Computed values

monoclinic BiSbTe<sub>3</sub> in P2/m, La-on-Bi substitution, chemically ordered alloy | DD-RSH-CAM | distance between La and its nearest neighbor Te in the 0 charge state 3.19 Å | magnitude of the La displacement from its lattice site for defect charge 0 0.05 Å
α-GeTe in R3m, La-on-Ge substitution | HSE | distance between La and its nearest neighbor Te in the +1 charge state 3.15 Å | magnitude of the La displacement from its lattice site for defect charge +1 0.35 Å